Calculated properties

α-cristobalite SiO2(101) slab bearing 4.9 single silanols (≡Si-OH) per square nanometer of surface, band of the symmetric C-H stretch of CH3 bonded to Si (one mode per cell) at the reacting site after the step O-H* + SiMe2(NMe2)2 → O-SiMe(NMe2)2* + CH4, lateral cell size 1.6 nm² by r²SCAN+rVV10 (remark: the product may have lower forms) -> mean bond distance of the stretching bonds 1.095 Å, k∥ (Cartesian, interatomic, along the bond) 30.0 eV/Å²